We ran DFT (r2SCAN) on Sb substituting for Nb in fergusonite LaNbO4 (C2/c) (1 in 4) and found that its substitutional energy is 5.36 eV.
When a Bi_{P} center in wurtzite-derived Mg2N3P (1 in 8) is calculated with mBEEF (remark: doubtful: it includes the strain energy of another functional's geometry), the substitutional energy is 7.25 eV.